When the recoil ejection of Si from the surface of clean Si(100)-p(2×2) with buckled dimers (kick 50° from the outward normal at a random open azimuth to the Si atom, which has 3 Si-Si bonds to the surface and is outermost, 1.18 nm² cell at 0 K) is calculated with PBEsol on r2SCAN geometries (remark: the same calculation in r2SCAN missed its lab check on differences between elements' cohesive energies), the neutral Si removal energy at frozen geometry is 6.44 eV.